Simulation summary

| Compound | Symmetry | System | Method | Remark | Result | experimental value |
|---|---|---|---|---|---|---|
| CSi3 | Pm, monoclinic | - | rev-vdW-DF2 | - | computed band-gap energy 0.00 eV | - |
| Au-Ag compound AuAg3 | Pmmn, orthorhombic | -2.4% [010] uniaxial strain | DFT-PBEsol | - | longest Ag–X distance (X = first-shell neighbor) 2.912 Å; average strain perpendicular to the loading direction 0.863 % | - |
| HSnPSe3 | - | free-standing 2D crystal | HSEsol | - | computed band-gap energy 2.00 eV | - |
| In2SeS | P-6m2 | P-6m2 order with 0% unlike pairs | DFT (LDA) | doubtful: it includes the strain energy of another functional's geometry | enthalpy of formation -0.53 eV per atom | - |
| molybdenum carbide (Mo6C5) | C2/m, monoclinic | - | DFT (LDA) | - | computed band-gap energy 0.00 eV | - |
| CuAu-I-type PtMn | - | biaxially strained by +0.5% in the (110) plane | DFT-PBEsol | not the ground state | DOS near EF (about ±0.2 eV) 0.615 states/eV per atom; average vF 4.849 10⁵ m/s; electron spin polarization in an energy window around EF -5.48 %; largest local magnetic moment (spin contribution) 3.631 Bohr magnetons; elastic strain energy 0.495 meV atom⁻¹; mean in-plane normal stress in the tension-positive convention 1.294 GPa | unstrained PtMn (P4/mmm): ordered moment = 4.3 μB (for Mn, neutron diffraction) |
| GeSiO4 | C2221 | - | DFT-r2SCAN | - | Hill shear modulus 32.73 GPa; isotropic Young's modulus in the Voigt–Reuss–Hill (VRH) scheme 62.72 GPa | - |
| ordered PbS0.2Se0.8 | Immm, orthorhombic | +2.4% [001] uniaxial strain | DFT-PBE | - | electron band mass 0.14 mₑ | - |
| In3P2As | P3m1 | - | MACE-MPA-0 (machine-learned potential) | - | average volume per atom 27.6 Å³/atom | - |
| hexagonal PtPb | - | - | MACE-MPA-0 (machine-learned potential) | without LO-TO splitting | highest-frequency Γ mode without LO–TO splitting 134 cm⁻¹ | - |
| ordered HgSe0.5Te0.5 | R3m, rhombohedral | - | Stillinger-Weber (force field) | without LO-TO splitting | highest-frequency Γ mode without LO–TO splitting 206 cm⁻¹ | - |
| Co2NiGe2Si | P3m1, trigonal | - | DFT-PBEsol | - | average volume per atom 11.6 Å³/atom | - |
| ordered PtSe0.25S1.75 | - | free-standing 2D crystal, under an in-plane biaxial strain of +0.5% | GLLB-SC | - | electron band mass 0.75 mₑ | - |
| TiCo | P-6m2 | - | DFT-r2SCAN | - | DOS near EF (about ±0.2 eV) 1.285 states/eV per atom; average vF 2.342 10⁵ m/s | - |
| ordered Mo0.5W0.5S2 | - | free-standing 2D crystal | DFT (LDA) | - | electron affinity χ 4.39 eV | - |
| TiSi3O8 | P-4m2, tetragonal | +1% [001] uniaxial strain | DFT-PBEsol | doubtful | directionally averaged hole effective mass (harmonic mean) 1.538 mₑ | - |